A C atom (in C7H20HfN3; bonded to 3 H and N; one of 3 alike) of the adsorbed product of the step O-Hf(NEtMe)3* + MeNH2 → O-Hf(NHMe)(NEtMe)2* + HNEtMe (earlier: Hf(NEtMe)4 binds at O-H and loses NEtMe as HNEtMe) on SiO2(101) (α-cristobalite, single SiOH: 4.9 nm⁻²) (coverage = 0.61/nm2) was studied in r²SCAN+rVV10 (remark: the product may have lower forms), where its minimum bond distance r_min(C–H) equals 1.09 angstrom, its C-H bond length (max) equals 1.10 angstrom, its bond length d(C-N) equals 1.47 angstrom and its Δz above the uppermost heavy atom of the adsorbate-free surface equals 1.3 angstrom. Within DFT (r2SCAN), an O atom (bonded to 1 In, 1 Ga and 1 Zn; 3.23 Å from the defect) at interstitial H (charge +1; as a hydroxyl; nearest metals Ga at 2.3 Å, Ga at 2.3 Å, Zn at 2.5 Å, In at 2.9 Å and In at 3.0 Å) in amorphous InGaZnO4 of low density (5.53 g/cm³) (remark: such values missed their lab check; a learned potential made the glass; includes a lasting rearrangement of the glass) is found to have a ¹⁷O quadrupolar coupling constant C_Q of 5.22 MHz and an asymmetry parameter η of the electric field gradient tensor of 0.66.